At the SevenNet-0 (machine-learned potential) level, a neutral Sb interstitial in In2Ga6As3Sb5 (space group Fmm2) (32-atom cell, from the pure elements) shows a defect formation energy of 2.27 eV. At the PBEsol level, Nb8In (space group I4/mmm) shows a bulk modulus of 170 GPa.